Within DFT-PBEsol, ScInTe2Se in P2/m (remark: without LO-TO splitting) is found to have a top zone-centre optical mode of 210 cm-1.

Heusler NbRu2Al was studied in PET-OMat-S (machine-learned potential), where its ΔEf equals -0.62 eV atom⁻¹.

cinnabar-type cadmium telluride ((0001) plane strained biaxially by +1.5%) was studied in Stillinger-Weber (force field), where its strain energy equals 1.685 meV/atom and its mean in-plane stress σ∥ (positive = tensile) equals 0.545 GPa.

gadolinium niobate in Cmmm was studied in MACE-MPA-0 (machine-learned potential), where its V/N equals 14.1 Å^3/atom.